{"formula": "diamond cubic Si", "case": "complex formed by an Al substitutional and interstitial F (Al_{Si}–F_{i}), defect charge 0, C1 point symmetry", "xc": "HSE06 at r2SCAN's lattice", "F–Si bond length at the defect (64-site supercell, single k-point) [Å]": 1.682, "Al–F bond length at the defect (64-site supercell, single k-point) [Å]": 1.795}
{"formula": "α-quartz SiO2", "sg": "P3221, no. 154", "case": "complex formed by O-site F and Si-site Hf (F_{O}–Hf_{Si}), defect charge +1, C1 point symmetry", "xc": "HSE06 at r2SCAN's lattice", "remark": "further local modes may be missing", "F–Si bond length at the defect [Å]": 1.575}
{"formula": "4H-SiC", "sg": "P63mc", "case": "F on C's site, 4H polytype, charge -1, Cs symmetry", "xc": "HSE06 at r2SCAN's lattice", "F–Si bond length at the defect [Å]": 1.624}